DFT results

We ran RPBE on a (001) slab of YNiSb2 [No. 129] and found that its adsorption energy of whole CO in RPBE is -0.10 eV. When a (101) slab of PrNiSb2 [No. 129] is calculated with RPBE, the adsorption energy of whole CO in RPBE is -1.27 eV.